Calculated properties

## Zr3MnC in P4/nmm
r2SCAN results
bulk elastic modulus: 119 GPa

## CrTe(10-14) in P63/mmc
r2SCAN results
surface energy: 0.49 J m-2

## VAl3O7 in R3m
r2SCAN results
bulk elastic modulus: 169 GPa

## Rb2GeO2S in C2/c
r2SCAN+rVV10 results
ρ: 4.29 g/cc
crystal binding energy relative to isolated atoms: 4.11 eV atom⁻¹

## TiRhInO5 in P-1
r2SCAN results
volume per atom: 11.7 Å³/atom

## SnTi2O5 in Pbca
r2SCAN+rVV10 results
magnetic moment per atom: 0.00 μ_B/atom

## Zr2AlNi2N5 in Pc
r2SCAN results
volume per atom: 10.9 Å³/atom

## Ga3Li3Ge2Si in P-4m2
r2SCAN results
ρ: 4.31 g/cc
E_compound − E_competing phases: 5 meV per atom
crystal binding energy relative to isolated atoms: 3.15 eV atom⁻¹

## GeTe in R-3m
r2SCAN+rVV10 results
ρ: 5.84 g/cc
E_compound − E_competing phases: -36 meV per atom
crystal binding energy relative to isolated atoms: 3.35 eV atom⁻¹
N(EF): 0.03 per eV per atom
measured: GeTe (R3m): density 6.14 g/cm³, cohesive energy 589 kJ/mol (heats of formation)

## Fr2SrCdAt6 in P-3m1, (21-30) surface
r2SCAN+rVV10 results
remark: perhaps lowered by a distortion
surface energy: 0.16 J m-2

## Ag2SiAs2 in P-1
a learned potential, on a structure that the potential relaxed and DFT didn't results
mean atomic volume of the structure optimised with a machine-learned potential and not with DFT: 20.52 Å³/atom
energy of formation ΔEf from a machine-learned interatomic potential at the geometry optimized with that potential rather than DFT: 0.097 eV atom⁻¹
MLP-predicted formation energy with respect to competing phases for a structure relaxed by the MLP only, without DFT: 152 meV per atom

## GaSi2Sb in Pmn21
r2SCAN+rVV10 results
volume per atom: 24.2 Å³/atom

## NaLaCu2O4 in I4/mmm
r2SCAN+U results
magnetic moment per atom: 0.00 μ_B/atom

## GaRhSb2 in Cmce, without spin polarization
r2SCAN+rVV10 results
E_f: -0.24 eV atom⁻¹

## Ca3Sb in P-3m1
r2SCAN results
calculated band-gap energy: 0.00 eV

## Rh2Mn2MgP4 in P21/m
r2SCAN+rVV10 results
N(EF): 0.395 per eV per atom